Computed values

fluorine interstitial in low-density a-InGaZnO4 with a density of 5.53 g cm⁻³, charge -1, as a fluoride ion, with F bonded to Zn at 2.02 Å, In at 2.31 Å
functional: r2SCAN
remark: a learned potential made the glass
highest harmonic vibrational frequency of the defect atoms (host fixed): 344 cm-1
Bader charge on that F atom: -0.81 e